Simulation summary

With HSE06 on r²SCAN geometries, we obtain for an O atom (bonded to 2 In, 1 Ga and 1 Zn; 2.74 Å from the defect) at interstitial H (charge -1; as a hydroxyl; nearest metals Zn at 2.2 Å, Zn at 2.4 Å, Zn at 2.5 Å, In at 3.0 Å and In at 3.1 Å) in amorphous In-Ga-Zn-O (In:Ga:Zn = 3:2:1) (remark: such values missed their lab check; a learned potential made the glass; the structure isn't a minimum in HSE06; it may ionize in a larger cell; metals trap two of the electrons, and in HSE06 such forms are almost never as stable as charge +1) a ¹⁷O quadrupolar coupling constant C_Q of 4.06 MHz.